DFT results

| formula | symmetry | system | functional | remark | result |
|---|---|---|---|---|---|
| RuMo | Pmma | lattice fixed to that of MoPt | LDA | - | density of states within about 0.2 eV of the Fermi level 1.309 states/eV per atom |
| LaCu2SiAs | I4mm | - | HSE06 | - | density of states within about 0.2 eV of the Fermi level 0.184 states/eV per atom |
| Cu₃AsSe₄ | P4̄3m | - | r²SCAN+D4 | - | density of states within about 0.2 eV of the Fermi level 0.372 states/eV per atom |
| Ni2AuGa | P4/mmm | +1.2% biaxial strain in the (001) plane | HSE12s | - | density of states within about 0.2 eV of the Fermi level 0.190 states/eV per atom; mean Fermi velocity 5.142 10⁵ m/s; energy relative to the unstrained cell 1.838 meV/atom; mean in-plane stress, positive in tension 1.962 GPa |
| Sn₂TiSe₆ | C2/m | under biaxial strain of -3% in the (001) plane | SCAN | - | density of states within about 0.2 eV of the Fermi level 0.196 states/eV per atom |
| Ti4Ru3Cu | Pmmm | on the lattice of Ti4Co3Cu | PBEsol | - | density of states within about 0.2 eV of the Fermi level 0.581 states/eV per atom |
| Ni₂TiZrGe₄ | P4mm | at 10 GPa | r²SCAN-L | - | density of states within about 0.2 eV of the Fermi level 0.675 states/eV per atom |
| Zn₂AuBa | R3̄m | - | r²SCAN | - | density of states within about 0.2 eV of the Fermi level 0.640 states/eV per atom; mean Fermi velocity 5.354 10⁵ m/s |
| SrNiRuGe2 | I-4m2 | -1.5% biaxial strain in the (001) plane | r²SCAN | - | density of states within about 0.2 eV of the Fermi level 0.295 states/eV per atom; energy relative to the unstrained cell 4.579 meV/atom; mean in-plane stress, positive in tension -2.623 GPa |
| Ga₂CuTa | P4/mmm | - | PBEsol | - | density of states within about 0.2 eV of the Fermi level 0.222 states/eV per atom; mean Fermi velocity 7.790 10⁵ m/s; shear modulus (Hill average) 81.84 GPa; Young's modulus (Hill average) 209.9 GPa; elastic constant C11 247.6 GPa; elastic constant C12 116.2 GPa |
| Al₄N₂PSb | Pm | - | HSE06 | - | density of states within about 0.2 eV of the Fermi level 0.094 states/eV per atom |
| SnAu₂ | P4/nmm | - | SCAN+rVV10 | - | density of states within about 0.2 eV of the Fermi level 0.304 states/eV per atom |
| RuCu3Al2 | Cmmm | - | PBEsol | - | density of states within about 0.2 eV of the Fermi level 0.295 states/eV per atom; shear modulus (Hill average) 72.31 GPa; Young's modulus (Hill average) 188.9 GPa; Poisson's ratio (Hill average) 0.306; longitudinal speed of sound in a polycrystal 5.856 km/s; transverse speed of sound in a polycrystal 3.094 km/s |
| SnPtO | P3m1 | - | rVV10 | - | density of states within about 0.2 eV of the Fermi level 0.369 states/eV per atom; mean Fermi velocity 3.564 10⁵ m/s |
| NbIrCo | P63/mmc | +3.6% uniaxial strain along [11-20] | MS-PBEl | - | density of states within about 0.2 eV of the Fermi level 0.753 states/eV per atom; energy relative to the unstrained cell 19.04 meV/atom; uniaxial stress, positive in tension 12.26 GPa |
| CuInSn | P4/nmm | - | HSE12 | - | density of states within about 0.2 eV of the Fermi level 0.322 states/eV per atom |
| CoRuHf₄ | I422 | - | r²SCAN | - | density of states within about 0.2 eV of the Fermi level 0.806 states/eV per atom |
| Pt₃AlMo₄ | Amm2 | - | r²SCAN+SOC | - | density of states within about 0.2 eV of the Fermi level 0.584 states/eV per atom |
| Li₂PtCa | P4/mmm | lattice fixed to that of CaPtAu₂ | r²SCAN+SOC | - | density of states within about 0.2 eV of the Fermi level 0.333 states/eV per atom |
| Au2Zn | I4/mmm | - | optB88-vdW | - | density of states within about 0.2 eV of the Fermi level 0.269 states/eV per atom; mean Fermi velocity 11.61 10⁵ m/s |
| GaInZrY | P4mm | lattice fixed to that of ScZrInGa | r²SCAN | - | density of states within about 0.2 eV of the Fermi level 0.777 states/eV per atom; Drude plasma energy (mean over directions) 4.399 eV; Drude plasma energy (in the basal plane) 4.864 eV; Drude plasma energy (along c) 3.274 eV; resistivity times mean free path, ρλ (mean over directions) 12.52 10⁻¹⁶ Ω m²; resistivity times mean free path, ρλ (in the basal plane) 10.15 10⁻¹⁶ Ω m² |
| InGeSb2 | R-3m | - | PBEsol | - | density of states within about 0.2 eV of the Fermi level 0.508 states/eV per atom; mean Fermi velocity 9.951 10⁵ m/s |
| ZnNb₃ | Pm3̄n | - | HSE06 | - | density of states within about 0.2 eV of the Fermi level 0.787 states/eV per atom |
| MoHfGe₄ | C2/m | - | HSE06 | - | density of states within about 0.2 eV of the Fermi level 0.250 states/eV per atom |
| Hf3Cu2Zn | P4/mmm | - | LAK | - | density of states within about 0.2 eV of the Fermi level 0.482 states/eV per atom; spin polarisation near the Fermi level -29.65 %; largest spin moment on one atom 0.514 μB |
| L1₂-ordered AgPt₃ | - | under biaxial strain of +1.6% in the (001) plane | LDA | - | density of states within about 0.2 eV of the Fermi level 0.891 states/eV per atom; mean Fermi velocity 4.352 10⁵ m/s; energy relative to the unstrained cell 3.951 meV/atom; mean in-plane stress, positive in tension 2.471 GPa |
| TiAgAl6 | P4/mmm | - | optB88-vdW | - | density of states within about 0.2 eV of the Fermi level 0.582 states/eV per atom |
| Lu2NiZnSi2 | Pmm2 | - | HSE06 | - | density of states within about 0.2 eV of the Fermi level 0.417 states/eV per atom |
| Co4PtAl5 | P4/mmm | +2.25% shear strain between [110] and [001] | MS2 | - | density of states within about 0.2 eV of the Fermi level 0.252 states/eV per atom |
| Al₅PdY | P4/mmm | - | PBEsol | - | density of states within about 0.2 eV of the Fermi level 0.310 states/eV per atom; shear modulus (Hill average) 63.51 GPa; Young's modulus (Hill average) 156.1 GPa; elastic constant C11 202.0 GPa; elastic constant C12 25.56 GPa; elastic constant C13 53.42 GPa |
| GePb₉ | R3m | - | OFR2 | doubtful | density of states within about 0.2 eV of the Fermi level 0.295 states/eV per atom |
| LaScSi₂ | Amm2 | - | WC | - | density of states within about 0.2 eV of the Fermi level 0.803 states/eV per atom; mean Fermi velocity 2.536 10⁵ m/s |